DFT results

When a-Al2O3/a-In3GaZn2O8 interface with a nearby indium vacancy (a-In3GaZn2O8 side of interface 1, d = 2.3 Å) is calculated with r2SCAN meta-GGA (remark: one site in one model; shallow levels aren't counted; the defect moves or rebonds away from this site; includes a wider rearrangement of the stack), the stable charge with the Fermi level at the VBM of amorphous In3GaZn2O8 is 2 e and the stable charge with the Fermi level at the CBM of amorphous In3GaZn2O8 is -3 e.
When an O atom (bonded to 1 Ga and 2 Zn; 3.85 Å from the defect) at an O vacancy holding one H (charge -1; as H on metal; the missing O was bonded to 1 Ga and 3 Zn; nearest metals Zn at 1.4 Å, Zn at 1.4 Å, Zn at 1.6 Å, Zn at 3.4 Å and Zn at 3.4 Å) in amorphous In-Ga-Zn-O (In:Ga:Zn = 1:3:6) is calculated with r2SCAN meta-GGA (remark: such values missed their lab check; a learned potential made the glass; metals trap two of the electrons, and in HSE06 such forms are almost never as stable as charge +1), the quadrupole coupling C_Q of ¹⁷O is 5.59 MHz and the field-gradient asymmetry η is 0.18.